{"formula": "monoclinic HfO2", "sg": "P2_1/c, monoclinic", "case": "ruthenium at the hafnium position, charge 0, spin 1, about C1 symmetry, nucleus: O with 1 Ru at 1.92 Å and 2 Hf at 2.07 to 2.16 Å, 1.92 Å from the atom with the most spin", "xc": "r²SCAN on HSE06 geometries", "remark": "in a test radical the isotropic part was over 25% off the all-electron value", "¹⁷O isotropic hyperfine coupling constant [MHz]": -7.91, "b(¹⁷O) in A∥ = a + 2b [MHz]": -6.29}
{"formula": "quartz (SiO2)", "sg": "P3_221, trigonal", "case": "arsenic at the silicon position paired with phosphorus at the silicon position, charge +1, spin 1/2, about C1 symmetry, nucleus: O with 1 P at 1.52 Å and 1 As at 2.01 Å, 2.01 Å from the atom with the most spin", "xc": "r²SCAN on HSE06 geometries", "remark": "this charge is never the stable one; in a test radical the isotropic part was over 25% off the all-electron value", "¹⁷O isotropic hyperfine coupling constant [MHz]": -171, "b(¹⁷O) in A∥ = a + 2b [MHz]": -38.0}
{"formula": "indium gallium zinc oxide (InGaZnO4)", "sg": "P2/m, monoclinic", "case": "tungsten at the indium position paired with a vacant zinc site, Ga and Zn ordered in rows, charge +2, spin 1/2, on the In site with 6 O at a mean 2.19 Å, about C1 symmetry, nucleus: O with 1 Ga at 1.87 Å and 1 Zn at 2.00 Å, with the most spin", "xc": "PBEsol on HSE06 geometries", "remark": "not fully relaxed", "¹⁷O isotropic hyperfine coupling constant [MHz]": -21.6, "b(¹⁷O) in A∥ = a + 2b [MHz]": -88.3, "¹⁷O quadrupolar coupling constant CQ [MHz]": -8.71, "net spin within the atom's Voronoi cell [electrons]": 0.602}